Within LAK on r2SCAN geometries, an In atom (bonded to 6 O; 3.55 Å from the defect) at interstitial H (charge -1; as a hydroxyl; nearest metals Zn at 2.5 Å, Zn at 2.5 Å, In at 2.6 Å, Ga at 2.7 Å and Ga at 2.9 Å) in low-density amorphous structure of InGaZnO4 at 5.53 grams per cubic centimetre (remark: such values missed their lab check, which had only other elements; a learned potential made the glass; metals trap two of the electrons, and in HSE06 such forms are almost never as stable as charge +1) is found to have a ¹¹⁵In NQCC (C_Q) of 223 MHz.